ErCoSn (space group Pnma) was studied in r2SCAN, where its antiferromagnetic ordering temperature in the absence of 4f moments equals 219 K and its Weiss temperature neglecting the 4f magnetic moments equals -96 K.
Within r2SCAN+rVV10 with HSE06 band edges, Pnma YF3(010) on Fd-3m C(110) is found to have a valence band offset (YF3 relative to C) of -4.21 eV and a conduction band offset (YF3 relative to C) of 0.79 eV.
The 197Au Mössbauer spectrum of Cs2AuICl6 (space group I4/mmm) was studied in r2SCAN+rVV10, where its Au quadrupole splitting equals -3.10 mm/s, its electric field gradient V_zz at Au equals -29.3 ×10²¹ V/m² and its quadrupole asymmetry parameter for gold equals 0.00.
FeTa2S4 (space group P-3m1) was studied in r2SCAN + SOC, where its magnetic anisotropy constant K equals 1.46 MJ/m³ and its E_MAE equals 1.1 meV per magnetic atom.
The 193Ir Mössbauer spectrum of Y2FeIr2 (space group Immm) was studied in r2SCAN, where its Ir quadrupole splitting equals -5.23 mm/s, its electric field gradient V_zz at Ir equals -32.7 ×10²¹ V/m² and its quadrupole asymmetry parameter for iridium equals 0.48.
Within r2SCAN with HSE06 band edges, a sodium-on-potassium antisite defect in KNaNdTaO5 (space group P4/nmm) (at the chemical potential limit most favorable to the defect) is found to have an E_form at the VBM (q = +1) of -0.42 eV.
A nickel-on-lithium substitution in Li7TaO6 (space group R3) (site 9b, x/a = 0.02, y/b = 0.73, z/c = 0.56) was studied in r2SCAN with HSE06 band edges, where its E(3+/2+) - E_VBM equals 0.31 eV.
Within HSE06, CoGeRuO6 (space group P-31c) is found to have a magnitude of the largest Co magnetic moment within atomic spheres of 3.21 μ_B and a magnitude of the largest Ru magnetic moment within atomic spheres of 1.74 μ_B.
Within r2SCAN + SOC, CaGeIrO6 (space group P-31c) is found to have a magnetic anisotropy constant K of 16.9 MJ/m³ and an E_MAE of 12 meV per magnetic atom.
Within r2SCAN+rVV10, RbK3Au2Sb2 (space group Pm) is found to have an electric field gradient V_zz at Au of -48.3 ×10²¹ V/m² and a quadrupole asymmetry parameter for gold of 0.03.
CrHfTe4 (space group P2/m) was studied in r2SCAN + SOC, where its magnetic anisotropy constant K equals 0.0037 MJ/m³ and its E_MAE equals 0.0039 meV per magnetic atom.
Within r2SCAN, amorphous Sb15Te85 is found to have a static dielectric constant ε_0 of 35.689.
Within r2SCAN+rVV10, Ba5P3 (space group C2/m) is found to have a ΔE_f of -1.14 eV atom⁻¹.
Within r2SCAN, Ba3Sr3Ag2In (space group P-62m) is found to have a size of the In NMR quadrupolar coupling C_Q of 155 MHz and a maximum indium nuclear quadrupole resonance (NQR) frequency of 25.9 MHz.
Within r2SCAN+rVV10, ZnAl4S7 (space group Pmn21) is found to have an rms atomic displacement of zinc per Cartesian direction at 0 K of 0.053 Å, an rms atomic displacement of aluminum per Cartesian direction at 0 K of 0.053 Å and an rms atomic displacement of sulfur per Cartesian direction at 0 K of 0.056 Å.
Cu2HgSiTe3S (space group Cm) was studied in r2SCAN+rVV10, where its electric field gradient V_zz at Hg equals 19.3 ×10²¹ V/m² and its quadrupole asymmetry parameter for mercury equals 0.54.